Calculated properties

We ran r²SCAN on orthorhombic VP₃ (space group Imm2) and found that its reflectance at a wavelength of 450 nm is 52 %, its reflectance at a wavelength of 550 nm is 51 %, its reflectance at a wavelength of 633 nm is 48 % and its reflectance at a wavelength of 650 nm is 48 %.

When rhombohedral Mg₃Sr (space group R-3m) is calculated with r²SCAN, the reflectance at a wavelength of 450 nm is 71 %, the reflectance at a wavelength of 550 nm is 69 %, the reflectance at a wavelength of 633 nm is 71 % and the reflectance at a wavelength of 650 nm is 72 %.

When cubic SnPt₄Ca (space group F-43m) is calculated with r²SCAN, the reflectance at a wavelength of 450 nm is 58 %, the reflectance at a wavelength of 550 nm is 63 %, the reflectance at a wavelength of 633 nm is 59 % and the reflectance at a wavelength of 650 nm is 58 %.

We ran r²SCAN on hexagonal Al₂Pt₄ZrHf (space group P-6m2) and found that its reflectance at a wavelength of 450 nm is 47 %, its reflectance at a wavelength of 550 nm is 35 %, its reflectance at a wavelength of 633 nm is 38 % and its reflectance at a wavelength of 650 nm is 40 %.

When tetragonal IrRhBaAs₂ (space group I-4m2) is calculated with r²SCAN, the reflectance at a wavelength of 450 nm is 37 %, the reflectance at a wavelength of 550 nm is 38 %, the reflectance at a wavelength of 633 nm is 41 % and the reflectance at a wavelength of 650 nm is 41 %.

We ran r²SCAN on monoclinic GaMg₃Ca₂ (space group Cm) and found that its reflectance at a wavelength of 450 nm is 68 %, its reflectance at a wavelength of 550 nm is 65 %, its reflectance at a wavelength of 633 nm is 71 % and its reflectance at a wavelength of 650 nm is 72 %.

We ran r²SCAN on tetragonal SnYb (space group P4/mmm) and found that its reflectance at a wavelength of 450 nm is 51 %, its reflectance at a wavelength of 550 nm is 51 %, its reflectance at a wavelength of 633 nm is 53 % and its reflectance at a wavelength of 650 nm is 55 %.

When monoclinic IrAgBr₆ (space group C2/m) is calculated with r²SCAN+rVV10, the reflectance at a wavelength of 450 nm is 14 %, the reflectance at a wavelength of 550 nm is 12 %, the reflectance at a wavelength of 633 nm is 10 % and the reflectance at a wavelength of 650 nm is 11 %.

When hexagonal Ir₁₂Sr₂Si₇ (space group P-6) is calculated with r²SCAN, the reflectance at a wavelength of 450 nm is 49 %, the reflectance at a wavelength of 550 nm is 51 %, the reflectance at a wavelength of 633 nm is 51 % and the reflectance at a wavelength of 650 nm is 52 %.

When tetragonal GaNb₅Ta₂ (space group I4/mmm) is calculated with r²SCAN, the reflectance at a wavelength of 450 nm is 51 %, the reflectance at a wavelength of 550 nm is 60 %, the reflectance at a wavelength of 633 nm is 68 % and the reflectance at a wavelength of 650 nm is 68 %.

When tetragonal AgCuY₄ (space group P4/mmm) is calculated with r²SCAN, the reflectance at a wavelength of 450 nm is 46 %, the reflectance at a wavelength of 550 nm is 50 %, the reflectance at a wavelength of 633 nm is 52 % and the reflectance at a wavelength of 650 nm is 55 %.

We ran r²SCAN on tetragonal PtCoNb₂ (space group P4/mmm) and found that its reflectance at a wavelength of 450 nm is 56 %, its reflectance at a wavelength of 550 nm is 61 %, its reflectance at a wavelength of 633 nm is 60 % and its reflectance at a wavelength of 650 nm is 62 %.